Task: estimate the HSE06-D3(BJ)//r²SCAN+rVV10 result for the etch step (*Ge)GeBr3 + HCl(g) → *GeH + GeBr3Cl(g) (HCl breaking the last Ge-Ge back bond; once the site has reacted with 2 Br2) on Ge(100)-(2×1):Br with one Br per dimer atom (simulation box with 1.28 nm² in-plane area) (remark: r2SCAN+rVV10 missed its lab check on barriers; a barrierless path may exist; a higher saddle may lie on the way; includes the strain of a crowded layer; other bonds change too; the saddle covers only a later part of the step).
Answer: activation barrier (from the start of the path) 0.97 eV and transition-state energy (relative to the separated reactants) -0.01 eV

Task: estimate the optB86b-vdW on r²SCAN geometries result for vacancy-mediated Ir diffusion in vanadium nitride (VN) (#187) (on the N sublattice, in a pair with one N vacancy) (remark: not checked against measurements; may not be converged with the cell's size; the host rearranges differently round the pair and the lone vacancy).
Answer: solute-vacancy binding energy (positive if they attract) 1.56 eV

Task: estimate the r²SCAN+rVV10 result for initially unpassivated TiN(100) with iodine adsorbed to an areal density of 5.6 atoms/nm² (periodic surface cell, 0.71 nm² in area) (remark: from a provisional projection).
Answer: mean ICOHP of the intact back bonds to N before the modification (surface Ti bonded to 1 I of the added atoms) -3.52 eV and mean ICOHP of the intact back bonds to N after the modification (surface Ti bonded to 1 I of the added atoms) -3.12 eV

Task: estimate the r²SCAN+rVV10//rev-vdW-DF2 result for the reaction Ti(N(CH3)2)4* → Ti(CH3NCH2)(N(CH3)2)3* + H* on Si-terminated C54-TiSi2(111) precovered with 5.5 I per nm² (1.82 nm² cell) (remark: the same calculation in rev-vdW-DF2 missed its lab check on clean surfaces' barriers; the barrier may be too high, as the path starts above the reactants' lowest state; any barrier to entering the layer is left out).
Answer: energy of the transition state relative to the gas-phase reactant -0.13 eV

Q: What does HSE06-D3(BJ)//r²SCAN+rVV10 give for the reaction Zn-O-H* + AlMe3 → Zn-O-AlMe2* + CH4 (next cycle's ligand exchange; following O-H* + ZnMe2 → O-ZnMe* + CH4 and then O-ZnMe* + H2O → O-Zn(OH)* + CH4; the grafted Zn is bonded to one O and one OH of the surface) on (101) surface of α-cristobalite SiO2 with 4.9 Q³ silanols per nm² (simulation box cross-sectional area: 1.63 nm2) (remark: not checked against measurements; includes a rearrangement after desorption)?
A: The desorption energy of the gaseous product is -0.09 eV.

Task: estimate the rev-vdW-DF2//r²SCAN+rVV10 result for the ligand transfer F* + BCl3 → Cl* + BFCl2, which hands Cl to a top Ba atom (originally bonded to 7 F) on BaF2(111) facet (periodic surface cell, 1.48 nm² in area) (remark: r2SCAN+rVV10 missed its lab check on barriers; a lower path may exist; a more strongly bound state lies off this path; the saddle may be that of another motion).
Answer: overall barrier (largest rise from any state to a later one, desorption included) 0.63 eV

Q: What does r²SCAN ΔSCF give for an O atom (neighbours Zn at 1.86 Å (which has 3 O), Zn at 1.95 Å (4 O), Zn at 2.02 Å (4 O), Zn at 2.12 Å (5 O); 2.69 Å from the defect) at an O vacancy (charge +2; the missing O was bonded to 1 In and 3 Zn; nearest metals Zn at 2.2 Å, Zn at 2.4 Å, Zn at 2.4 Å, In at 2.6 Å and Zn at 3.1 Å) in amorphous In-Zn oxide (In:Zn = 1:3) (remark: not checked against measurements; a learned potential made the glass; without the cell's charged background, about 0.2 eV higher per unit of positive charge)?
A: The core-level O 1s binding-energy shift (relative to its element's mean in the defect-free film) is 0.12 eV.

Q: What does PBEsol ΔSCF on r²SCAN+rVV10 geometries give for a C atom (bonded to 3 H and C; one of 4 alike) of intact adsorbed Hf(NEtMe)4 on bare Ir(111) slab (adsorbed at an areal density of 0.63/nm²) (remark: not checked against measurements; the hole is probably overscreened in this small cell; a charge-transfer final state, so the main line may lie higher)?
A: The core-level C 1s binding-energy shift (relative to C bonded to 3 H and C in gaseous Hf(NEtMe)4, after adding the adsorbate-free surface's work function) is 0.59 eV.

Task: estimate the r²SCAN+rVV10 result for cation–anion codoped Pca2₁ ZrO2 (Y on 6.25% of cation sites, H on 3.12% of anion sites) (no applied stress, one SQS realization with cell contents Zr30Y2O62H2).
Answer: mean Bader charge of Y 2.23 e, mean Bader charge of Zr 2.68 e, mean Bader charge of O -1.35 e and mean Bader charge of H -0.65 e

Task: estimate the HSE06 on r²SCAN geometries result for As_Al at the Al core of the 90° Shockley partial dislocation in aluminum arsenide (AlAs) (#216) (Burgers vector 1/6⟨112⟩, line along ⟨110⟩, glide plane (111), core structure: glide set, with the double-period reconstruction, one defect per 16.1 Å of line) (remark: not checked against measurements).
Answer: most stable charge state (at the core, Fermi level at mid-gap) 2 e, most stable charge state (in the bulk, Fermi level at mid-gap) 1 e, transition level above the bulk valence band (+2/+1, in the bulk) 0.69 eV and transition level above the bulk valence band (+1/0, in the bulk) 1.13 eV

Q: What does r²SCAN+rVV10 give for the reaction O-H* + Sn(tBu)(NMe2)3 → O-Sn(tBu)(NMe2)2* + HNMe2 (first ligand exchange) on hydroxylated In2O3 (bixbyite) (111), 3.4 bridging OH/nm^2 (slab model with a 1.78 nm² lateral cell)?
A: The Bader charge of the reacting H atom at the transition state is 0.58 e, the Bader charge of the reacting Sn atom at the transition state is 2.02 e and the Bader charge of the reacting N atom at the transition state is -1.18 e.

Q: What does DD-PBE0 on HSE06 geometries give for the F-C pair (F_{O}–C_{Al}) in alpha-alumina (#167) (+1 charge state, S = 1/2, symmetry close to C1)?
A: The net spin on all the Al atoms is 0.05 electrons, the net spin on all the C atoms is 0.69 electrons, the net spin on all the F atoms is 0.00 electrons and the net spin on all the O atoms is 0.27 electrons.

Q: What does r2SCAN give for Bi on the B site in cubic boron arsenide (#216) (net magnetization 0 μB (q = +2), 1 μB (q = +1)) (remark: this method missed its lab check)?
A: The transition level above valence band (+2/+1) is 0.26 eV and the transition level below conduction band (+2/+1) is 1.11 eV.

Q: What does rev-vdW-DF2 give for S in place of one Si atom 3.8 Å below the Co/Si-terminated CoSi2(110) surface?
A: The height of S above the clean surface's top atoms is -3.85 Å, the displacement of S from the lattice site is 0.07 Å, the distance from S to the nearest Co is 2.18 Å, the Bader charge of S is -0.55 e and the largest displacement of a host atom is 0.14 Å.

Task: estimate the HSE06 on r²SCAN+rVV10 geometries result for Zn-Zr co-doped h-BN-like AlN (16.7% Zn, 16.7% Zr of cation sites), constrained to be planar (epitaxially strained to the (0001) plane of the wurtzite phase at 0% biaxial strain, single Al32Zn8Zr8N48 SQS) (remark: not checked against measurements).
Answer: energy relative to the wurtzite film 310.2 meV per formula unit

Task: estimate the r²SCAN+rVV10 with HSE06 band edges result for Be on In's site in In3AlAs4 (P-43m) (an ordered alloy, with the pure elements as reservoirs) (remark: not checked against measurements).
Answer: formation energy with Fermi level in mid gap 0.72 eV and most stable charge with Fermi level in mid gap -1 e

Task: estimate the HSE06 result for O vacancy near the amorphous HfO2/amorphous SiO2 interface (2.9 Å into the amorphous HfO2 from interface 2, total charge +1, reaction: H in the O vacancy → the vacancy + H on a nearby anion) (remark: one path at one site in one model; the products have a lower arrangement; not checked against measurements).
Answer: reverse barrier 0.11 eV and reaction energy (final less initial state) 3.14 eV

Q: What does r2SCAN give for a Ga atom (bonded to 5 O; to 4 O without the defect; 2.85 Å from the defect) at interstitial H (charge -1; as a hydroxyl; nearest metals Ga at 2.4 Å, Ga at 2.5 Å, Ga at 2.6 Å, Ga at 2.6 Å and Ga at 2.9 Å) in amorphous Ga2O3 (remark: not checked against measurements; a learned potential made the glass; metals trap two of the electrons; includes a lasting rearrangement of the glass; without the cell's charged background, about 0.2 eV higher per unit of positive charge; with the core hole its sign may differ)?
A: The initial-state Ga 1s binding-energy shift (relative to its element's mean in the defect-free film) is -0.19 eV and the initial-state Ga 1s binding-energy shift (relative to the same atom without the defect) is -0.36 eV.

Task: estimate the HSE06 result for Se on As's site in zinc-blende GaAs (F-43m) (in its lowest form at each charge).
Answer: relaxation volume (charge +1, Fermi level at the valence band top) 4.1 Å³, relaxation volume (charge +1, Fermi level at the conduction band bottom) 22.9 Å³, slope of the formation energy with tensile biaxial strain in the (001) plane (charge +1, Fermi level at the valence band top) -21 meV/% and slope of the formation energy with tensile strain under uniaxial stress along [110] (charge +1, Fermi level at the valence band top) -10 meV/%

Q: What does r2SCAN give for the polar Pca2₁ phase of Hf0.5Zr0.5O2 doped with N on 3.12% of anion sites and compensated by vacancies on 1.56% of O sites (-2% biaxially strained (001) film, disorder represented by a single Hf16Zr16O61N2 SQS, concerted polarization flip, polar and spacer layers exchanging roles) (remark: the same calculation in r2SCAN+rVV10 missed its lab check; real films switch at far lower fields)?
A: The intrinsic coercive field from the path's steepest slope (forward) is 12.3 MV/cm and the intrinsic coercive field from the path's steepest slope (backward) is 8.7 MV/cm.

Task: estimate the r2SCAN result for As on the Al site in w-aluminum nitride (net magnetization 0 μB (q = +2), 1 μB (q = +1)) (remark: one charge is never the lowest (negative U)).
Answer: mass-weighted displacement ΔQ between the charge states (+2/+1) 1.44 amu^½ Å and largest displacement of an atom between the charge states (+2/+1) 0.22 Å

Task: estimate the HSE06 on r²SCAN geometries result for an O atom (bonded to 2 Ga and 1 Zn; 3.29 Å from the defect) at an O vacancy (charge 0; the missing O was bonded to 2 Ga and 1 Zn; nearest metals Zn at 1.5 Å, Ga at 1.6 Å, Ga at 1.8 Å, Ga at 3.1 Å and Ga at 3.3 Å) in non-crystalline Ga-Zn oxide of metal composition Ga:Zn = 2:1 (remark: such values missed their lab check; a learned potential made the glass).
Answer: quadrupole coupling C_Q of ¹⁷O -4.53 MHz

Q: What does HSE06+D3(BJ) give for Cl substituting for the O of an O dangling bond backed by a single Si, near the a-SiO2/monolayer MoS2 interface (in the amorphous SiO2, 1.5 Å away from interface 1) (remark: one site in one model)?
A: The net spin moment (charge state 0) is 0.00 μB, the length of the Cl atom's shortest bond, to Si (charge state 0) is 2.045 Å and the intrinsic atomic orbital (IAO) charge of the Cl atom (charge state 0) is -0.30 e.

Task: estimate the r²SCAN ΔSCF result for the vacancy-Si pair (V_{O}–Si_{Y}) in cubic yttrium oxide (#206) (charge -1, on the Y site with 6 O at 2.25 to 2.33 Å, atom: Si with 2 O at 1.73 Å and 2 Y at 2.96 to 2.99 Å, part of the defect) (remark: such values missed their lab check; the frozen core may make Si's shifts 10 to 20% too large).
Answer: core-level Si 2p binding-energy shift (relative to Si on Y's site at charge +1) -3.09 eV, initial-state part of the Si 2p shift (relative to Si on Y's site at charge +1) -1.80 eV and final-state (screening) part of the Si 2p shift (relative to Si on Y's site at charge +1) -1.29 eV

Q: What does r²SCAN+rVV10 give for a free-standing Hf0.5Zr0.5O2 slab (parent phase: monoclinic P21/c, orientation: (-111), cation layers: 5) (alternating planes of hafnium and zirconium, uptake of 5 H2O per 44 Å² cell on each face) (remark: not checked against measurements; some molecules are loosely bound and turn easily; sensitive to the arrangement of H)?
A: The magnitude of the difference between its faces' vacuum levels is 0.19 eV and the change in ionisation energy from the bare film (from the bulk band edge, mean of both faces) is -1.46 eV.

Task: estimate the RPBE//rev-vdW-DF2 result for SiCl adsorbed on Si-terminated TaSi2(10-12) precovered with 11.8 Si per nm² (1.53 nm² cell) (remark: the same calculation in rev-vdW-DF2 missed its lab check on clean surfaces; the surface itself rearranges; the layer rearranges into a higher form than its reference, and a lower one may exist).
Answer: formation energy (against SiH4(g), HCl(g) and H2(g)) -0.93 eV and change in adsorption energy from the clean surface (positive if weaker) 0.14 eV

Q: What does PBEsol give for layered hexagonal (held flat) AlN with In on 12.5% of the cation sites and Gd on 12.5% of the cation sites (stress-free, one quasi-random Al36In6Gd6N48 cell) (remark: not checked against measurements)?
A: The lattice constant a is 3.444 Å and the lattice constant c is 4.429 Å.

Q: What does HSE06 (relaxed in HSE06) give for fluorine incorporated in place of oxygen in an amorphous In-Ga-O network (In-to-Ga ratio of 1 to 2) (O site originally coordinated by three Ga at 1.90, 1.90 and 1.97 Å and one In at 2.54 Å) (remark: a learned potential made the glass; not checked against measurements; one site in one model)?
A: The Fermi level, counted upwards from the conduction band minimum, at which the ion takes two electrons and parts into a neutral O vacancy and a distant ion (charge +1) is 0.42 eV.

Q: What does PBEsol give for Ta diffusion along the Σ13 (31-40)[0001] symmetric tilt grain boundary in hcp Ru (remark: the same calculation in r2SCAN missed its lab check)?
A: The segregation energy from its most stable site in bulk Ru (negative if bound) is -1.00 eV.

Q: What does ωB97X-D3(BJ) give for the gas-phase formation of SnF2 and HCl from SnClF and HF by protonolysis?
A: The activation entropy at 298 K and 1 bar (from separated reactants, singlet path) is -138.5 J/(mol K) and the zero-point contribution to the activation enthalpy (from separated reactants, singlet path) is -2.8 kJ/mol.

Q: What does HSE06-D3(BJ)//r²SCAN+rVV10 give for the reaction O-H* + O-GaMe2* → (O)2GaMe* + CH4 (later ligand exchange; following O-H* + GaMe3 → O-GaMe2* + CH4; the grafted Ga is bonded to one O and one OH of the surface) on hydroxylated monoclinic HfO2 (-111) with terminal and bridging OH densities of 2.3 and 2.3 nm⁻² respectively (simulation box cross-sectional area: 1.31 nm2)?
A: The lowest unoccupied level of the slab (after the step, with any gaseous product gone, relative to vacuum) is -1.61 eV.

Q: What does HSE06 give for Pt on the Ga site in zinc-blende gallium phosphide (#216) (charge -2, spin 1/2, about Cs symmetry, nucleus: P with 4 Ga at 2.36 to 2.38 Å, 6.03 Å from the atom with the most spin) (remark: the isotropic part lacks core polarization)?
A: The principal ³¹P hyperfine value (smallest in size) is 35.7 MHz, the principal ³¹P hyperfine value (middle in size) is 36.4 MHz and the principal ³¹P hyperfine value (largest in size) is 50.3 MHz.